Crystal & Case & Theory & Mean separation of the defect's silicon atom from 4 neighbouring gallium atoms [angstrom] \\
\hline
hexagonal gallium nitride & Si substituting for N (Si$_{\mathrm{N}}$), charge state 0, Cs symmetry, close to C3v & PBEsol at r2SCAN's lattice & 2.236 \\